Computed values

compound  space group  case  theory  result
MgPb2TeO6  R-3, rhombohedral  antimony atom occupying a tellurium lattice site (Sb_Te)  the study of a defect (r2SCAN+rVV10, against HSE06's band edges)  mid-gap defect formation energy in the most favourable chemical-potential limit -0.25 eV
SrSc2Se4 (strontium scandium selenide)  P2/m, monoclinic  tellurium atom occupying a strontium lattice site (Te_Sr)  the study of a defect (r2SCAN, against HSE06's band edges)  mid-gap defect formation energy in the most favourable chemical-potential limit 1.09 eV
AgCu3I4 (silver copper iodide)  P-43m, cubic  hydrogen interstitial (H_i)  the study of a defect (r2SCAN, against HSE06's band edges)  mid-gap defect formation energy in the most favourable chemical-potential limit 1.36 eV
Cu2CdSiTe4  I-4  interstitial H  the study of a defect (r2SCAN, against HSE06's band edges)  mid-gap defect formation energy in the most favourable chemical-potential limit 1.56 eV
La2Pt2O7 (lanthanum platinum oxide)  Fd-3m, cubic  nitrogen atom occupying an oxygen lattice site (N_O)  the study of a defect (r2SCAN, against HSE06's band edges)  mid-gap defect formation energy in the most favourable chemical-potential limit 3.29 eV
Al2Te2Se  Cmc21  Zn on Al's site  the study of a defect (r2SCAN+rVV10, against HSE06's band edges, with one trapped carrier's self-interaction removed)  mid-gap defect formation energy in the most favourable chemical-potential limit -0.03 eV
GaCd2AgSe2S2  Cm, monoclinic  hydrogen interstitial (H_i)  the study of a defect (r2SCAN+rVV10, against HSE06's band edges)  mid-gap defect formation energy in the most favourable chemical-potential limit 0.81 eV
BaSrTi2O6  R3m  interstitial Na  the study of a defect (r2SCAN, against HSE06's band edges)  mid-gap defect formation energy in the most favourable chemical-potential limit 1.47 eV; mid-gap formation enthalpy ΔHf of the Na interstitial (Δμ_Na = 0 relative to the element) 1.47 eV
Mg3Cd2Be5Te10 (magnesium cadmium beryllium telluride)  P1, triclinic  phosphorus atom occupying a tellurium lattice site (P_Te)  the study of a defect (r2SCAN+rVV10, against HSE06's band edges, with one trapped carrier's self-interaction removed)  mid-gap defect formation energy in the most favourable chemical-potential limit 0.35 eV
Be2C (beryllium carbide)  Fm-3m, cubic  boron atom occupying a carbon lattice site (B_C)  the study of a defect (r2SCAN+rVV10, against HSE06's band edges)  mid-gap defect formation energy in the most favourable chemical-potential limit 0.68 eV
Cu2LiPS4  Pmn2_1, orthorhombic  nickel atom occupying a copper lattice site (Ni_Cu)  the study of a defect (r2SCAN, against HSE06's band edges)  mid-gap defect formation energy in the most favourable chemical-potential limit 0.66 eV
Al5As3SeS2  Pmc21  Ge on As's site  the study of a defect (r2SCAN+rVV10, against HSE06's band edges, with one trapped carrier's self-interaction removed)  mid-gap defect formation energy in the most favourable chemical-potential limit 0.80 eV